Q: What does vdW-DF2 give for trigonal AgCdNaSSe (P3m1)?
A: The calculated electronic band gap is 0.00 eV.

Task: estimate the DFT (r2SCAN) result for hexagonal EuGaNi2 (P63/mmc) (remark: without LO-TO splitting).
Answer: highest Γ-point phonon frequency 265 cm-1

Task: estimate the PET-OMat-S (machine-learned potential) result for cubic Ba2CrNbO6 (Fm-3m) ([111] axis strained uniaxially by +1.6%) (remark: not the ground state).
Answer: mean atomic volume 13.8 Å³/atom

Q: What does hybrid DFT (HSE06) give for rhombohedral NiO6Y2Zn (R-3)?
A: The calculated minimum direct energy gap is 2.985 eV and the harmonic mean of the directional hole effective masses is 1.381 m_0.

Q: What does DFT-PBEsol give for rhombohedral Lu2SeSi (R-3m)?
A: The single-crystal elastic constant C13 is 52.06 GPa, the single-crystal elastic constant C33 is 128.6 GPa, the single-crystal elastic constant C44 is 69.21 GPa, the Poisson's ratio (Hill) is 0.246, the polycrystalline longitudinal sound velocity is 3.966 km s⁻¹ and the transverse sound velocity v_t of the polycrystalline aggregate is 2.301 km s⁻¹.

Q: What does MACE-MPA-0 (machine-learned potential) give for orthorhombic ordered Rb0.5Cs0.5O3 (Cmmm) (remark: doubtful: it relaxed to a cell whose proportions differ from the given one's by over 8%)?
A: The lowest optical phonon frequency at Γ (imaginary shown as negative) is -62.08 cm-1.

Task: estimate the RPA@r2SCAN result for tetragonal Ag2BInS4 (I-4).
Answer: ΔH_f -0.52 eV atom⁻¹

Q: What does vdW-DF-C09 give for MgLaNi2Ga2 (P-3m1) (+2.4% biaxial strain in the (0001) plane) (remark: doubtful)?
A: The strain energy is 12.92 meV per atom.

Task: estimate the rVV10 result for triclinic C4H8N10O8 (P-1) (pressure: 1.5 GPa).
Answer: calculated minimum direct energy gap 2.542 eV

Task: estimate the hybrid DFT (HSE06) result for monoclinic MoP2 (C2/m) (remark: doubtful: it includes the strain energy of another functional's geometry).
Answer: ΔH_f -0.57 eV atom⁻¹

Q: What does r2SCAN+SOC give for orthorhombic Al4GaSiY2 (Amm2) ((001) in-plane biaxial strain of +0.75%)?
A: The N(E) within ~0.2 eV of E_F is 0.227 states/eV per atom.

Task: estimate the MACE-MPA-0 (machine-learned potential) result for Ti3Rh6In2Sn (Immm).
Answer: mean atomic volume 15.8 Å³/atom

Q: What does TPSS give for Hf2Ta3N4 (P-3m1)?
A: The mean atomic volume is 12.0 Å³/atom.

Q: What does DFT (r2SCAN) give for rhombohedral LiO6Pb2Sc (R3)?
A: The crystallographic density D_x is 7.406 g/cm³, the average nearest-neighbour interatomic distance is 2.090 angstrom, the cell length a is 5.469 angstrom and the Sc-site bond length averaged over the 6 nearest neighbours is 2.128 angstrom.

Q: What does DFT (LDA) give for cubic H6Rb3Ru (Fm-3m) (pressure: 3 GPa)?
A: The net magnetization is 0.10 μB per atom.

Task: estimate the DFT (r2SCAN) result for monoclinic Cd2MgO6W (P21/c).
Answer: electron band mass 0.85 m_0